Computed values

formula; case; theory; remark; combined IAO charge of all outer-sphere H2O molecules [e]
[Sc(C5H7O2)(H2O)5]2+ in water; "capped trigonal prismatic, singlet, ligand bound by 2 carbonyl O; ligand, in any protonation state: acetylacetonate"; ωB97M-V/SMD//B3LYP-D4 with 12 explicit outer waters; -; 0.55
[Zr(NO3)(OH)3(H2O)2] in aqueous solution; "octahedral, singlet, ligand bound by 1 O; ligand, in any protonation state: nitrate"; ωB97M-V/SMD//B3LYP-D4 with 12 explicit outer waters; -; 0.10
[CdF2(OH)(H2O)3]− in water; geometry: octahedral, multiplicity: 1; ωB97M-V/SMD//B3LYP-D4 with 12 explicit outer waters; -; -0.34
aqueous [Fe(C3H4N2)(OH)(H2O)4]²⁺; "octahedral, sextet, ligand bound by 1 ring N, protonated at ring N; ligand, in any protonation state: imidazole"; ωB97M-V/SMD//B3LYP-D4 with 12 explicit outer waters; a structure keeps a stray imaginary mode; 0.59
[Fe(CHO2)(H2O)5]2+ in water; "octahedral, sextet, ligand bound by 1 carboxyl O; ligand, in any protonation state: formate"; ωB97M-V/SMD//B3LYP-D4 with 12 explicit outer waters; -; 0.79
[Pd(C2H4NO2)(H2O)2]⁺ dissolved in water; "square planar, singlet, ligand bound by 1 amine N and 1 carboxyl O; ligand, in any protonation state: glycinate"; ωB97M-V/SMD//B3LYP-D4 with 12 explicit outer waters; -; 0.27
[Fe(C5HF6O2)(H2O)4]2+ in water; "octahedral, sextet, ligand bound by 2 carbonyl O; ligand, in any protonation state: hexafluoroacetylacetonate"; ωB97M-V/SMD//B3LYP-D4 with 12 explicit outer waters; -; 0.74
aqueous species RuF4(OH)(H2O)²⁻; six-coordinate octahedral, total spin 1/2; ωB97M-V/SMD//B3LYP-D4 with 12 explicit outer waters; -; -0.52